First-principles data

* ordered HgS$_{0.5}$Se$_{0.5}$ in P3m1, #156: Stillinger-Weber (force field) atomic volume 26.6 Å³/atom
* CoCuSi4 in R-3m, (11-20) surface, 3.9 Å film: BLYP calculated bandgap energy 0.00 eV
* LaNi$_2$Si in R$\bar{3}$m, #166, neutral Vac$_{La}$ center, 32 atoms per supercell, pure elements as reference: r2SCAN E$_f$ 3.52 eV
* Co2PdNi in R-3m: EAM (force field) lowest optical phonon frequency at Γ (imaginary shown as negative) 42.42 cm-1
* antifluorite diberyllium boride(311) in Fm$\bar{3}$m, #225, 11.0 Å thick film: PBEsol+D3(BJ) calculated bandgap energy 0.00 eV
* B$_{12}$AsP in R3m, #160, Si$_{B}$ center (site 1 of 4), 1/48 substitution: PBEsol substitution energy E$_{sub}$ 3.83 eV
* ordered Zr$_{0.5}$Ti$_{0.5}$Si(100) in Pmn2$_1$, #31, 3.7 Å thick film: PET-OMat-S (machine-learned potential) γ$_{surf}$ 1.85 J/m²
* ordered Ga$_{0.5}$Al$_{0.5}$As in P3m1, #156, neutral As$_{Ga}$ center (site 1 of 3), 48-atom host supercell: AM05 (remark: doubtful) total magnetization of the cell 0.178 Bohr magnetons, largest on-site spin moment 0.023 Bohr magnetons
* Pb$_2$Bi$_2$Te$_5$ in Cm, #8: PET-OMAD-S (machine-learned potential) atomic volume 34.8 Å³/atom
* Zr$_3$O in P6$_3$22, #182, N$_{O}$ center, 1/6 substitution: MACE-MPA-0 (machine-learned potential) substitution energy E$_{sub}$ 2.24 eV
* zirconium disulfide (ZrS$_2$) in P6$_3$mc, #186, 2D sheet, 3 monolayers: PBE+D3(BJ) calculated smallest valence-to-conduction band gap at the same k-point 1.590 eV
* BeZnO$_2$(11$\bar{2}$0) in P3m1, #156, 4.5 Å thick film: PW91 E$_{vac}$ − E$_{CBM}$ 3.36 eV
* Sn2CGe in R3m, (11-20) surface, 3.9 Å film: PBE E$_{vac}$ − E$_{CBM}$ 3.91 eV
* LiGdSe$_2$ in R$\bar{3}$m, #166, Zr$_{Gd}$ center, 1/7 substitution: PBEsol cell parameter a 4.011 Å, c 19.11 Å, average bond length at the dopant site (6 nearest neighbors) 2.724 Å, ΔV$_{atom}$/V$_{atom}$ -2.203 %
* SnSiGeC in Pmm2: LDA (remark: doubtful: it includes the strain energy of another functional's geometry) mixing energy relative to SnSiGe$_2$ and SnSiC$_2$ in the P$\bar{4}$m2 structure 220.6 meV per atom
* BiSbSeTe$_2$ in R3m, #160: LDA (remark: doubtful: it includes the strain energy of another functional's geometry) formation energy -0.25 eV atom⁻¹
* CaCdS$_2$O$_8$ in Amm2, #38: PBEsol atomic volume 12.4 Å³/atom
* Hf$_6$CN$_5$(100) in C2/m, #12, 6.8 Å thick film: PBEsol γ$_{surf}$ 1.58 J/m²
* iron (Fe), (001) surface slab, thickness of about 7 Å, with substitution of the outermost Fe by Co: WC density of states within about 0.2 eV of the Fermi energy 1.032 states/eV per atom, spin polarization near the Fermi level -43.70 %, largest on-site spin moment 2.424 Bohr magnetons
* In$_3$AlGa$_2$Zn$_3$O$_{12}$ in Cm, #8: r2SCAN (remark: doubtful: it includes the strain energy of another functional's geometry) mixing energy relative to InGaZnO$_4$ and InAlZnO$_4$ in the R3m structure -2.244 meV per atom
* ThRu$_2$B$_2$(001) in Fddd, #70, 10.0 Å thick film: PET-MAD-S 1.6 (machine-learned potential) γ$_{surf}$ 2.24 J/m²
* 1T-hafnium disulfide, 2D sheet, 2 monolayers: revPBE ionization potential 6.30 eV
* ordered Ga$_{1.5}$Al$_{0.5}$O$_3$ in Cm, #8, Pb$_{Ga}$ center (site 2 of 3), 1/9 substitution: PET-OMat-S (machine-learned potential) substitution energy E$_{sub}$ 4.06 eV
* Cd2HgZn3Te6 in P3m1, neutral Cu interstitial, 36-atom cell: PBEsol largest displacement of a host atom 0.172 Å